We ran rev-vdW-DF2 on the band of the wag of CH2 bonded to C and Ru (the higher in wavenumber of 2 such; one mode per cell) at the reacting site after the step O-H* + Ru(EtCp)(dmpd) → O-Ru(dmpd)* + EtCpH (dmpd = 2,4-dimethylpentadienyl) on (101) surface of α-cristobalite SiO<sub>2</sub> with 4.9 Q³ silanols/nm² (1.6 nm² supercell) (remark: such values missed their lab check in r2SCAN+rVV10; the product may have lower forms) and found that its harmonic vibrational frequency is 1029 cm-1.